Simulation summary

Cu3Sn (P63/mmc), Pt substituting for Cu, 16.7% Pt by r2SCAN meta-GGA => D(E) averaged from about 0.4 eV below to about 0.4 eV above EF 0.332 states/eV per atom
YAgS2 (P2_12_12_1, No. 19) by DFT (PBEsol) => E_form -1.38 eV atom⁻¹
YSc6InN8 (R3m, No. 160), neutral Sc monovacancy (V_Sc) (site 5 of 6), 48-atom supercell, elemental reference states by MACE-MPA-0 (machine-learned potential) => E_form 7.33 eV
Fe3Ir, (100) film, about 8 Å thick ({0001} on the underlying hexagonal axes), with Ru for the outermost Fe by DFT (PBEsol) => mean distance to the closest neighbouring atom 2.479 Å, vertical height h between the lowest and highest atoms 6.151 Å, distance from a substituted site to the nearest host atom in the film 2.493 Å
Nb3Ir (Pm-3n), Re substituting for Ir, 1 in 8 by r2SCAN meta-GGA => unit-cell edge length a 5.152 Å, mean dopant–neighbour distance over the 12 closest atoms 2.870 Å, atomic volume change ΔΩ/Ω0 0.127 %
Mg3N2 (Ia-3, No. 206) by vdW-DF3-opt1 => calculated maximum bandgap in the neighbourhood of the Fermi energy 1.731 eV, calculated energy gap between occupied and unoccupied states 1.731 eV; vs measured: band gap 2.8 eV (anti-bixbyite)
Pd5AuCu4 (Amm2) by EAM (force field) (remark: doubtful: it relaxed to a cell whose proportions differ from the given one's by over 8%) => arithmetic mean of the Voigt and Reuss shear moduli 41.75 GPa, Young's modulus E in the Hill approximation 114.8 GPa, maximum phonon frequency at Γ (simulation cell) 223.1 cm^-1, enthalpy of mixing ΔH_mix from the I4/mmm end members Au3Cu2 and Pd3Cu2 -3.964 meV per atom, ν_VRH 0.375, longitudinal wave velocity of the polycrystalline aggregate 4.226 km s⁻¹
La3SeO3 (R-3) by B3LYP => calculated band gap Eg 1.17 eV
ThOsSi3 (I4mm, No. 107) by MS-PBEl => calculated band gap Eg 0.00 eV
Mg6CdZnS8 (P4/mmm, No. 123), neutral Mg monovacancy (V_Mg) (site 2 of 3), 32 atoms per supercell by r2SCAN+D4 (remark: doubtful: the moment doesn't fit the electron count, so bands are partly filled on this k-mesh) => net spin magnetisation per cell 1.629 μB, max. atomic spin moment ms 0.169 μB
SrIr5Zn7 (C2) by r2SCAN meta-GGA => unit-cell edge length a 10.39 Å, unit cell dimension b 8.545 Å, lattice constant c 5.491 Å
(100) HgZn4Te5 surface (Imm2, No. 44), 8.7 Å thick layer by MACE-MPA-0+D3(BJ) (machine-learned potential) => γ_surf 0.36 J m-2
(111) Hf3Si surface (Pm-3m, No. 221), 9.7 Å thick layer by r2SCAN meta-GGA => mean distance to the closest neighbouring atom 2.940 Å, film thickness (nucleus to nucleus) 7.297 Å, smallest interatomic separation 2.907 Å
(001) Rb2SbF5 surface (Cmcm, No. 63), 10.2 Å thick layer by HISS+SOC => ionisation energy 7.45 eV
akimotoite (MgSiO3), Ge substitutional on Mg (Ge_Mg), substituted fraction x = 1/8 by DSH => calculated maximum bandgap in the neighbourhood of the Fermi energy 6.697 eV, calculated energy gap between occupied and unoccupied states 6.697 eV; vs measured: undoped MgSiO3 (enstatite, Pbca): band gap 8.8 eV (300 K, normal-incidence specular reflectance)
Mg2Al2S2Se3, 2D slab by r2SCAN meta-GGA => ionisation energy 5.06 eV
(100) Sc3PdGe3 surface (C2/m, No. 12), 9.5 Å thick layer by HSE06 hybrid DFT (remark: doubtful: it includes the strain energy of another functional's geometry) => γ_surf 1.54 J m-2
(010) InGa2BAs4 surface (Cm, No. 8), 9.8 Å thick layer by DFT-LDA => ionisation energy 5.07 eV
SrO2 (Immm), (100) surface, 18.9 Å film by optB88-vdW => electron affinity χ 1.59 eV
(110) Co3CuAl4 surface (P4/mmm, No. 123), 10.0 Å thick layer by HSE06 hybrid DFT (remark: doubtful: it includes the strain energy of another functional's geometry) => γ_surf 2.13 J m-2
Pt5Pd2Zn (Pbam, No. 55) by vdW-DF3-opt1 => D(E) averaged from about 0.4 eV below to about 0.4 eV above EF 1.112 states/eV per atom
NiHfAs2 (P4/nmm, No. 129) by DFT (PBEsol) => mean atomic volume 15.6 A^3/atom
NiAg3Cu2Al8 (Pm, No. 6) by DFT-LDA (remark: doubtful: it includes the strain energy of another functional's geometry) => enthalpy of mixing ΔH_mix from the R3m end members Ag2CuAl4 and Ni2CuAl4 15.10 meV per atom
Mg3Cd2Zn2O7 (Cm), neutral Mg vacancy (site 1 of 3), 42-atom cell, from the pure elements by DFT-LDA (remark: doubtful: it includes the strain energy of another functional's geometry) => E_form 9.08 eV
URh2Ge2 (P4/nmm, No. 129) by DFT (PBEsol) (remark: not the ground state) => net magnetic moment μ 0.39 Bohr magnetons per atom
Ni2InSn (Pmm2, No. 25), neutral Sn monovacancy (V_Sn) (site 3 of 3), 24-atom supercell, elemental reference states by DFT (PBEsol) => E_form 1.96 eV
Ba5Ga5Sn (P-6m2, No. 187), As substitutional on Sn (As_Sn), substituted fraction x = 1/4 by optPBE-vdW => substitutional energy -0.72 eV
Al6C3N2 (R-3m), Bi atom occupying an Al lattice site (next to 3 C), on 1 of 18 sublattice sites by GAM (remark: doubtful: the moment doesn't fit the electron count, so bands are partly filled on this k-mesh) => net spin magnetisation per cell 0.520 μB, max. atomic spin moment ms 0.008 μB
Ru2Co5, (0001) thin film, thickness ≈ 14 Å, indexed as {111} in the underlying cubic cell, Cu substituted for the outermost Ru by HISS => D(E) averaged from about 0.2 eV below to about 0.2 eV above EF 0.208 states/eV per atom, degree of spin polarisation around EF 7.53 %, max. atomic spin moment ms 2.272 μB
BeCdZnTe3 (P3m1, No. 156), neutral Cd-on-Zn antisite defect (Cd_Zn), 24-atom supercell, elemental reference states by DFT (PBEsol) => E_form 0.18 eV
PbVO3Cl (Pnma), (001) surface, 3.6 Å film by DFT (PBEsol) => electron affinity χ 4.88 eV
B2 IrAl (Pm-3m, No. 221), Ti substitutional on Al (Ti_Al), substituted fraction x = 1/16 by HSE06 hybrid DFT (remark: doubtful: the average over energy may be far from the value at the Fermi level itself, and can even change the other way) => D(E) averaged from about 0.4 eV below to about 0.4 eV above EF 0.273 states/eV per atom